rhombohedral Cd2AsBr (space group No. 160) by LDA → formation energy -0.33 eV/atom